## InGaZnO4 in a low-density amorphous state at 4.75 g/cm³, O atom (bonded to 1 In, 1 Ga and 1 Zn; 3.24 Å from the defect) at an O vacancy (charge 0; the missing O was bonded to 2 In and 1 Ga; nearest metals Ga at 1.4 Å, In at 1.7 Å, In at 2.3 Å, Ga at 3.3 Å and Zn at 3.8 Å)
LAK on r2SCAN geometries results
remark: such values missed their lab check; a learned potential made the glass
¹⁷O C_Q: 4.27 MHz